Calculated properties

Al/Ni-terminated NiAl(110) bearing a Cp adlayer, lateral cell area: 1.64 nm² | RPBE//rev-vdW-DF2 (remark: not checked against measurements) | mean formation energy per adsorbate at 5.5 per nm², against CH4(g) and H2(g): 8.21 eV